Al1 Cu2 In1 O4 in C2/m by LDA → frequency of the lowest Γ-point optical mode (negative values denote imaginary frequencies) 107.2 cm-1